Computed values

GGA-PBEsol predicts that Ga<sub>2</sub>Zn<sub>2</sub>Y in I4/mmm, no. 139 has an average volume per atom of 18 Å^3/atom.
BEEF-vdW predicts that AuAgSc in I4mm, no. 107 has a ΔH<sub>f</sub> of -0.5 eV/atom.
GGA-PBEsol gives SrAlInSnO6 in R3 (remark: without LO-TO splitting) an ω<sub>max</sub>(Γ) of 581 1/cm.
GGA-PBEsol predicts that CsNO<sub>2</sub> in Cm, no. 8 (remark: without LO-TO splitting) has an ω<sub>max</sub>(Γ) of 1321 1/cm.
r²SCAN predicts that Zn<sub>2</sub>SiO<sub>4</sub> in I-42m, no. 121 has a theoretical minimum direct band gap of 3.799 eV. Measurements on Zn2SiO4 (willemite, R-3) find a band gap of 5.4 eV.
GGA-PBEsol predicts that LaRbSe<sub>2</sub> in P-3m1, no. 164 has a static dielectric constant κ of 13.
HSE gives InNaRb<sub>2</sub>I<sub>2</sub>Cl<sub>2</sub> in P2/m, no. 10 a mass per unit volume of 3.308 g/cc, an average distance from each atom to its closest neighbor of 3.280 Å, an a-axis length of 8.498 Å, a b-axis lattice constant of 4.678 Å, a c-axis lattice parameter of 8.583 Å and a β (conventional cell) of 111.3 deg.
DFT-LDA gives SnAu<sub>4</sub>Sb in P4mm, no. 99 an average volume per atom of 20 Å^3/atom.
r²SCAN gives Al<sub>2</sub>NiY in Cmcm, no. 63 an average volume per atom of 18 Å^3/atom.
GGA-PBEsol predicts that VGa<sub>3</sub>O<sub>7</sub> in R3m, no. 160 (+2% biaxial strain parallel to (11-20), zero out-of-plane strain) (remark: without LO-TO splitting) has an ω<sub>max</sub>(Γ) of 972 1/cm.
r²SCAN gives CdHgSe2 in R3m an average volume per atom of 29 Å^3/atom.
GGA-PBEsol predicts that Ruddlesden-Popper MnSr<sub>2</sub>O<sub>4</sub> (+2.4% biaxial strain parallel to (100), zero out-of-plane strain) (remark: not the ground state) has a lowest optical-branch frequency at the BZ center (negative for an imaginary mode) of -112.9 1/cm.
GGA-PBEsol predicts that BaNaSb in F-43m, no. 216 has an average volume per atom of 40 Å^3/atom.
r²SCAN predicts that BiYNa<sub>2</sub>Te<sub>3</sub>Se in Pm, no. 6 has a lowest optical-branch frequency at the BZ center (negative for an imaginary mode) of 46.16 1/cm, an average ε<sub>∞</sub> of 8.196 and a polarization-averaged long-wavelength refractive index of 2.863.
r²SCAN gives HfNaKF<sub>6</sub> in P312, no. 149 a lowest optical-branch frequency at the BZ center (negative for an imaginary mode) of 67.38 1/cm, an average ε<sub>∞</sub> of 1.861, a polarization-averaged long-wavelength refractive index of 1.364 and a Δn (n<sub>e</sub> − n<sub>o</sub>) of -0.018.
PBEsol on HSE06 bands with spin–orbit coupling gives ScSbO<sub>4</sub> in Cmmm, no. 65 an orientation-averaged electron mobility at 300 K of 224.4 cm² V⁻¹ s⁻¹, an average electron mobility in the strained plane at 300 K of 263.9 cm² V⁻¹ s⁻¹ and an electron mobility perpendicular to the strained plane at 300 K of 145.6 cm² V⁻¹ s⁻¹.
GGA-PBEsol predicts that Mo<sub>4</sub>C<sub>3</sub> in I4/mmm, no. 139 has a density of states within about 0.2 eV of the Fermi energy of 0.457 states/eV per atom.
r²SCAN predicts that Hg3ZnTe4 in Pm (remark: without LO-TO splitting) has an ω<sub>max</sub>(Γ) of 167 1/cm.
GGA-PBEsol gives ordered YSb<sub>0.2</sub>P<sub>0.8</sub> in Immm, no. 71 an average volume per atom of 23 Å^3/atom.
HSE gives YSc2Ni3 in P4/mmm a density of states within about 0.2 eV of the Fermi energy of 0.551 states/eV per atom.
AM05 predicts that orthorhombic NiGe in Pnma (+1.6% biaxial strain in the (010) plane, other dimensions held) has a density of states within about 0.2 eV of the Fermi energy of 0.314 states/eV per atom, a ΔE vs. the undeformed cell of 6.179 meV per atom and an average in-plane stress (tensile positive) of 4.621 GPa.
r²SCAN gives GaNiSc<sub>2</sub> in P4/mmm, no. 123 (remark: doubtful: two programs disagree under PBEsol) a c-axis Drude plasma frequency of 3.363 eV and a product of resistivity and electron mean free path along the c direction of 19.45 10⁻¹⁶ Ω m².
B3PW91 gives Rb3BAs2 in C2/c a theoretical minimum direct band gap of 2.897 eV.
r²SCAN predicts that PtRu<sub>7</sub> in P-6m2, no. 187 has an a-axis length of 2.712 Å, a c-axis lattice parameter of 17.24 Å, a mass per unit volume of 13.65 g/cc and an average distance from each atom to its closest neighbor of 2.629 Å.